## Mg4GaSn5 in P4/mmm, (1 1 0) surface plane, t_film = 9.4 Å
r²SCAN+D3(BJ)-ATM results
computed band gap: 0.0 eV

## La6SbBi5 in C2/m
rev-vdW-DF2 results
computed band gap: 0.0 eV

## MgSc2SnO6 in P-3m1, (10-10) surface plane, t_film = 11.6 Å
DFT-HSE06 results
computed band gap: 2.7 eV

## YNi2CuGa4 in R-3m, (11-20) surface plane, t_film = 6.1 Å
HSEsol results
computed band gap: 0.0 eV

## Ba2MgP2 in Cmc21
DFT-HSE06 results
computed band gap: 1.6 eV

## LuScNb2Si2 in P4mm
rSCAN results
computed band gap: 0.0 eV

## MnCo5Ga4 in P4/mmm, (1 1 0) surface plane, t_film = 6.0 Å
DFT-PBEsol results
computed band gap: 0.0 eV

## GaAl2P3 in C2221
DFT-HSE06 results
computed band gap: 2.3 eV

## Cr3Fe3GeAs2 in P-62m, (10-10) surface plane, t_film = 10.2 Å
DFT-HSE06 results
computed band gap: 0.0 eV

## Li2IrSi3 in P63/mmc, (10-10) surface plane, t_film = 4.3 Å
DFT-HSE06 results
computed band gap: 0.0 eV
experiment: bulk Li2IrSi3 (phase not stated): band gap = 0 eV (a metal, no gap)

## YAsSe in Pnma, (0 1 0) surface plane, t_film = 7.7 Å
DFT-r2SCAN results
computed band gap: 0.2 eV

## Mg5Cu, (10-10) film, about 9 Å thick ({11-20} on the underlying hexagonal axes)
sX-LDA results
computed band gap: 0.0 eV